Calculated properties

zirconium disulphide in #164, 1T polytype by optB88-vdW → a-axis length 3.678 angstrom, c-axis length 5.863 angstrom [expt.: a = 3.63, c = 5.85 Å (CdI2 type)]
perovskite BaTiO3 with 1 Nb for Ti and 1 N for O in 8 formula units, lowest arrangement found, stress-free, space group Cm, pseudocubic axes a ≤ b ≤ c by LDA (remark: not checked against measurements) → cell length a 3.954 angstrom, b lattice parameter 3.954 angstrom, c-axis length 3.997 angstrom, V/f.u. 62.48 Å^3, average inter-octahedral bond angle at the shared anions 173.4 degrees, largest departure of a unit-cell angle from 90° 0.1 degrees
HfO₂ (polar orthorhombic, No. 29) doped with Al on 3.12% of cation sites and H on 1.56% of anion sites, stress-free, one quasi-random Hf31AlO63H cell by HSE06 (remark: not checked against measurements) → a-axis lattice parameter 5.244 angstrom, unit-cell parameter b 5.020 angstrom, unit-cell parameter c 5.044 angstrom
perovskite CaTiO3 with 3 Nd for Ca and 3 Al for Ti in 8 formula units, one quasi-random cell, stress-free, space group P1, pseudocubic axes a ≤ b ≤ c by r²SCAN+rVV10 (remark: not checked against measurements) → cell length a 3.784 angstrom, b lattice parameter 3.793 angstrom, c-axis length 3.799 angstrom, V/f.u. 54.53 Å^3
indium monoarsenide in #216, under a constant hydrostatic pressure of 8 GPa by RPBE → a-axis length 5.984 angstrom [expt.: InAs (F-43m) at ambient pressure: a = 6.06 Å (300 K)]
AlN with dual cation substitution by Ca (16.7%) and Sn (16.7%) in the layered-hexagonal (h-BN-type) phase, layers held planar, stress-free, one quasi-random Al32Ca8Sn8N48 cell by PBEsol (remark: not checked against measurements) → a-axis lattice parameter 3.476 angstrom, unit-cell parameter c 4.415 angstrom
AlN with dual cation substitution by Sr (8.33%) and Hf (8.33%) in the layered-hexagonal (h-BN-type) phase, layers held planar, stress-free, one quasi-random Al40Sr4Hf4N48 cell by LDA (remark: not checked against measurements) → a-axis lattice parameter 3.390 angstrom, unit-cell parameter c 4.284 angstrom
GaN with dual cation substitution by Mg (8.33%) and Ti (8.33%) in the layered-hexagonal (h-BN-type) phase, layers held planar, clamped to the wurtzite phase's (0001) plane at 0% biaxial strain, one quasi-random Ga40Mg4Ti4N48 cell by r2SCAN (remark: not checked against measurements) → a-axis lattice parameter 3.211 angstrom, unit-cell parameter c 4.950 angstrom
zincblende ZnO with 4.17% Si and 4.17% charge-compensating vacancies on the cation sublattice, stress-free, one quasi-random Zn44Si2O48 cell by r²SCAN+rVV10 (remark: not checked against measurements) → a-axis lattice parameter 4.523 angstrom
layered hexagonal ZnO, held flat, with Si substituted on 2.08% of cation sites and 2.08% of cation sites left vacant for charge compensation, stress-free, one quasi-random Zn46SiO48 cell by PBEsol (remark: not checked against measurements) → a-axis lattice parameter 3.408 angstrom, unit-cell parameter c 4.468 angstrom
AlN with dual cation substitution by Mg (8.33%) and Si (8.33%) in the layered-hexagonal (h-BN-type) phase, layers held planar, clamped to the wurtzite phase's (0001) plane at +1% biaxial strain, one quasi-random Al40Mg4Si4N48 cell by PBEsol (remark: not checked against measurements) → a-axis lattice parameter 3.150 angstrom, unit-cell parameter c 4.351 angstrom
ZnO in the flat-layer P6_3/mmc-type hexagonal structure (planarity imposed), 25% of cation sites occupied by Ca, clamped to the wurtzite phase's (0001) plane at +2% biaxial strain, one quasi-random Zn36Ca12O48 cell by PBEsol (remark: not checked against measurements) → a-axis lattice parameter 3.432 angstrom, unit-cell parameter c 4.755 angstrom